First-principles data

Compound  Space group  Case  Functional  Computed band gap [eV]
B₂AsSb  R3m  -3% uniaxial strain along [1-100]  evGW0@r2SCAN  0.8
MgHg2Zn3S6  P3m1  at 2 GPa  LMBJ  2.1
NbTaCN  P31m  -  SOGGA  0.0
ZrNbN₂  P6̄  -  WC  0.0
L12 ZrRh₃  -  +3.6% biaxial strain in the (111) plane  HSE03  0.0
Ga₂SeS  Cm  -  HSE06+D3(BJ)  1.9
Au₂WS₄  I4̄2m  -  DD-r2SCANH  1.5
AgVF₆  C2/m  -1% uniaxial strain along [010]  HSE06  2.1